Calculated properties

Task: estimate the LDA + Kubo-Greenwood on PBEsol geometries result for Pd randomly substituted for Ru in Ru (elemental ruthenium) [P63/mmc] (12.0 per 100 lattice sites, atoms at rest, averaged over directions).
Answer: residual resistivity ρ0 22.9 μΩ·cm and residual resistivity per unit defect concentration 1.9 μΩ cm per % of sites